DFT results

ωB97M-V//r2SCAN+rVV10 gives OH on MgO(111) after fluorination, bearing 13.1 bridging F per square nanometre (intact molecule, surface coverage 1.09 nm^-2) (remark: not checked against measurements) an E_slab+ads − E_slab − E_ads,free of -0.10 eV.
DFT-HSE06 predicts that substitutional technetium on the tin site in cassiterite (tin dioxide) (overall spin moment 1 μB when the defect charge is +2, 2 μB when it is +1) has a total mass-weighted distortion ΔQ (+2/+1) of 1.40 amu^½ Å and a largest atom displacement on changing charge state, +2/+1 of 0.08 Å.
RPBE//r2SCAN+rVV10 predicts that the reaction O-Pd(acac)* + HCOOH → O-Pd(O2CH)* + Hacac (co-reactant's ligand exchange; following O-H* + Pd(acac)2 → O-Pd(acac)* + Hacac; the grafted Pd is bonded to one O and one OH of the surface) on (101) surface of α-cristobalite SiO₂ with 4.9 Q³ silanols per nm² (A_cell = 1.63 nm²) (remark: r2SCAN+rVV10 missed its lab check on barriers; other bonds change too) has a largest energy rise from any state to any later state along the reaction coordinate, including product desorption of 1.26 eV.
DD-PBE0 on HSE06 geometries predicts that substitutional aluminum complexed with substitutional oxygen in diamond (carbon) (spin-1/2 center with charge 0, near-Cs symmetry) has a total net spin on aluminum atoms of 0.01 electrons, a total net spin on carbon atoms of 0.90 electrons and a total net spin on oxygen atoms of 0.09 electrons.
r2SCAN ΔSCF predicts that a Zn atom (neighbours O at 1.96, 1.98, 2.12 and 2.23 Å; H at 1.81 Å; nearest metal Zn at 2.68 Å; 1.81 Å from the defect) at an O vacancy with one H 4.2 Å away (charge -1; as H on metal; the missing O was bonded to 2 In and 2 Zn; the metals nearest to the vacant site are In at 1.6 Å, Zn at 2.0 Å, Zn at 2.5 Å, In at 3.1 Å and Zn at 3.3 Å) in amorphous In-Zn-O with In:Zn = 1:2 (remark: not checked against measurements; a learned potential made the glass; it may ionize in a larger cell; metals trap two of the electrons, and in HSE06 such forms are almost never as stable as charge +1; without the cell's charged background, about 0.2 eV higher per unit of positive charge) has a Zn 2p core-level shift (CLS) from the mean Zn binding energy in the pristine film of -0.06 eV.
ωB97X-D3(BJ) gives the gas-phase protonolysis TS for Ir(OH)₂F₄ + H₂O → Ir(OH)₃F₃ + HF (quartet (S = 3/2) route) a magnitude of the imaginary wavenumber of 101 cm⁻¹, a Hirshfeld partial charge summed over the first reactant's atoms of -0.08 e and an excess of spin-up over spin-down electrons on the first reactant's atoms of 2.95.
RPBE//r2SCAN+rVV10 gives the etch step (*NH)2(*O)Si(OH) + H2O(g) → (*NH)2Si(OH)2 + *OH (H2O breaking the Si-O back bond) on amorphous Si₂N₂O surface bearing 1.7 NH₂ groups, 3.4 OH groups and 3.4 NH groups per square nanometer (central Si with r(Si–O) = 1.62, 1.66 Å and r(Si–N) = 1.70, 1.73 Å before reaction, scissile bond 1.66 Å, A_cell = 1.18 nm²) (remark: not checked against measurements; its edge-sharing tetrahedra may be unusually reactive; one patch of a glass that a learned potential made; one site of one small amorphous model; the surface is metastable, as it has a lower form) a ΔE (separated reactants → product) of -0.16 eV.
RPBE//rev-vdW-DF2 gives acetylacetonate dissociation into CH₃CCHC(CH₃)O and O on the Co/Si-terminated (110) surface of CoSi₂ (acac: acetylacetonate) a forward barrier E_a,fwd, referenced to the adsorbed reactant of 0.67 eV.